Simulation summary

PBE gives InAuCs2Br6 in Pmn2_1 a lattice constant a of 4.361 Å, a lattice constant b of 10.90 Å, a lattice constant c of 16.22 Å, a density of 4.551 g/cm³ and a mean distance to the nearest neighbour of 2.849 Å.